Calculated properties

compound  case  method  remark  Hill bulk modulus [GPa]  Hill shear modulus [GPa]
m-HfO2 (space group P21/c) with substitutional La at 3.12% and Gd at 3.12% of cation sites plus charge-compensating vacancies at 1.56% of O sites  stress-free, one quasi-random Hf30LaGdO63 cell  r2SCAN+rVV10  not checked against measurements  173  96
La- and F-doped o-ZrO2 (Pca2₁), La on 6.25% of cation sites and F on 3.12% of anion sites  stress-free, one quasi-random Zr30La2O62F2 cell  HSE  not checked against measurements  192  96
ZrO2 (polar orthorhombic, Pca2_1) co-doped with Ga on 3.12% and Sc on 3.12% of cation sites, with charge-compensating vacancies on 1.56% of the O sublattice  stress-free, one quasi-random Zr30GaScO63 cell  GGA-PBEsol  not checked against measurements  201  93
tetragonal (P42/nmc) ZrO2 doped with 12.5 at.% Ti (cation basis)  stress-free, one quasi-random Zr28Ti4O64 cell  r2SCAN+rVV10  not checked against measurements  180  36
polar orthorhombic (Pca21) HfO2 with Al on 12.5% of the cation sites, Ti on 6.25% of the cation sites and compensating vacancies on 3.12% of the O sites  stress-free, one quasi-random Hf26Al4Ti2O62 cell  GGA-PBEsol  not checked against measurements; the polar phase is strongly distorted; uncertain, as one strain is very soft  165  72
Ta:HfO2, monoclinic P21/c, with Ta on 12.5% and compensating vacancies on 3.12% of the cation sites  stress-free, one quasi-random Hf27Ta4O64 cell  r2SCAN+rVV10  not checked against measurements  181  99
Al- and F-doped o-ZrO2 (Pca2₁), Al on 3.12% of cation sites and F on 1.56% of anion sites  stress-free, one quasi-random Zr31AlO63F cell  GGA-PBEsol  not checked against measurements  200  99
polar orthorhombic (Pca21) Hf0.25Zr0.75O2 with uncompensated vacancies on 4.69% of the O sites  stress-free, one quasi-random Zr24Hf8O61 cell  LDA  not checked against measurements  208  106
polar orthorhombic (space group No. 29) HfO2 with Zr on 75% of cation sites, the dopants arranged to fill adjacent cation planes normal to c in turn  stress-free, Zr24Hf8O64 cell  HSE  not checked against measurements  213  112
polar orthorhombic (Pca21) HfO2 with Lu on 6.25% of the cation sites and compensating vacancies on 1.56% of the O sites  stress-free, one quasi-random Hf30Lu2O63 cell  r²SCAN  not checked against measurements  216  109
polar Pca2₁ phase of Hf0.75Zr0.25O2 with 3.12 cat.% Ba and compensating vacancies on 1.56% of O sites  stress-free, one quasi-random Hf23Zr8BaO63 cell  HSE  not checked against measurements  201  107
monoclinic (P21/c) Hf0.5Zr0.5O2 with Si on 3.12% of the cation sites and uncompensated vacancies on 1.56% of the O sites  stress-free, one quasi-random Zr16Hf15SiO63 cell  r2SCAN+rVV10  not checked against measurements  169  88
polar orthorhombic (Pca21) ZrO2 with Ca on 3.12% of the cation sites and compensating vacancies on 1.56% of the O sites  stress-free, one quasi-random Zr31CaO63 cell  HSE  not checked against measurements  204  101
polar Pca2₁ phase of HfO2 with 12.5 cat.% Pr and compensating vacancies on 3.12% of O sites  stress-free, one quasi-random Hf28Pr4O62 cell  GGA-PBEsol  not checked against measurements; the polar phase is strongly distorted  192  86
polar Pca2₁ phase of ZrO2 with 6.25 cat.% Be and compensating vacancies on 3.12% of O sites  stress-free, one quasi-random Zr30Be2O62 cell  LDA  not checked against measurements  202  93
polar Pca2₁ phase of HfO2 with 6.25 cat.% Sr and compensating vacancies on 3.12% of O sites  stress-free, one quasi-random Hf30Sr2O62 cell  HSE  not checked against measurements  196  101
polar orthorhombic (Pca21) Hf0.5Zr0.5O2 with Sb on 18.8% of the cation sites and compensating vacancies on 4.69% of the O sites  stress-free, one quasi-random Hf13Zr13Sb6O61 cell  r²SCAN  not checked against measurements; uncertain, as one strain is very soft  152  79
polar Pca2₁ phase of HfO2 with 6.25 cat.% Co and compensating vacancies on 3.12% of O sites  stress-free, one quasi-random Hf30Co2O62 cell  GGA-PBEsol  not checked against measurements  200  97
ZrO2 (polar orthorhombic, Pca2_1) co-doped with Gd on 6.25% and Ge on 3.12% of cation sites, with charge-compensating vacancies on 1.56% of the O sublattice  stress-free, one quasi-random Zr29Gd2GeO63 cell  r²SCAN  not checked against measurements  194  86
polar Pca2₁ phase of ZrO2 with 6.25 cat.% B and compensating vacancies on 1.56% of O sites  stress-free, one quasi-random Zr30B2O63 cell  GGA-PBEsol  not checked against measurements  193  88
P21/c ZrO2 with 3.12% of the cations replaced by Sc and 3.12% by Ta  stress-free, one quasi-random Zr30ScTaO64 cell  r2SCAN+rVV10  not checked against measurements  170  93
polar orthorhombic (Pca21) ZrO2 with Sc on 6.25% of the cation sites, compensating vacancies on 1.56% of the O sites and uncompensated vacancies on 3.12% of the O sites  stress-free, one quasi-random Zr30Sc2O61 cell  GGA-PBEsol  not checked against measurements  197  93
polar Pca2₁ phase of ZrO2 with 12.5 cat.% Sm and compensating vacancies on 3.12% of O sites  stress-free, one quasi-random Zr28Sm4O62 cell  HSE  not checked against measurements; a more distorted form of the stress-free polar phase is lower  197  87
polar Pca2₁ phase of HfO2 with 12.5 cat.% Er and compensating vacancies on 3.12% of O sites  stress-free, one quasi-random Hf28Er4O62 cell  GGA-PBEsol  not checked against measurements  204  88
P21/c ZrO2 co-doped with 12.5% Al on the cation sublattice and 6.25% F on the anion sublattice  stress-free, one quasi-random Zr28Al4O60F4 cell  r2SCAN+rVV10  not checked against measurements  202  84
La-doped monoclinic ZrO2 (P21/c) with La on 6.25% of cation sites and charge-compensating vacancies on 1.56% of O sites  stress-free, one quasi-random Zr30La2O63 cell  r2SCAN+rVV10  not checked against measurements  150  87
polar Pca2₁ phase of Hf0.5Zr0.5O2 with 6.25 cat.% Ba and compensating vacancies on 3.12% of O sites  stress-free, one quasi-random Hf15Zr15Ba2O62 cell  HSE  not checked against measurements  178  94
polar Pca2₁ phase of Hf0.5Zr0.5O2 with 18.8 cat.% Lu and compensating vacancies on 4.69% of O sites  stress-free, one quasi-random Hf13Zr13Lu6O61 cell  LDA  not checked against measurements; the polar phase is strongly distorted  222  89
polar orthorhombic (Pca21) HfO2 with Al on 6.25% of the cation sites and Nb on 6.25% of the cation sites  stress-free, one quasi-random Hf28Al2Nb2O64 cell  LDA  not checked against measurements  222  112
HfO2 in the polar orthorhombic Pca2_1 structure doped with Si at 6.25% of cation sites and containing uncompensated O vacancies at 1.56% of O sites  stress-free, one quasi-random Hf30Si2O63 cell  r²SCAN  not checked against measurements  193  93
monoclinic (P21/c) ZrO2 with N on 3.12% of the anion sites and compensating vacancies on 1.56% of the O sites  stress-free, Zr32O61N2 cell  r2SCAN+rVV10  not checked against measurements  190  93
polar orthorhombic (Pca21) HfO2 with Ca on 6.25% of the cation sites and Mo on 6.25% of the cation sites  stress-free, one quasi-random Hf28Ca2Mo2O64 cell  r²SCAN  not checked against measurements  186  103